Computed values

trigonal In3Al3PAs5 [P3m1] / r²SCAN / calculated band gap 1.19 eV